First-principles data

[r²SCAN+rVV10] CsGaTe2(110) surface in #15, outermost layer GaTe2, subsurface CsTe: outward displacement of the outermost Te atoms relative to the slab centre = 0.00 Å, outward displacement of the outermost Ga atoms relative to the slab centre = -0.60 Å
[r²SCAN+rVV10] YSe2Cl2 in #12: theoretical bandgap in the monolayer limit = 1.47 eV, theoretical monolayer direct band gap = 1.59 eV
[DFT (r2SCAN)] Zr5ZnSb3(10-11) surface in #193, outermost layer Zn, subsurface Zr: workfunction = 3.71 eV
[hybrid DFT (HSE06)] HfZrO4 in Pc, Ti on Hf's site next to Y on Zr's site, an ordered alloy (remark: shallow levels aren't counted): lower limit of the stable charge-state range = -3 e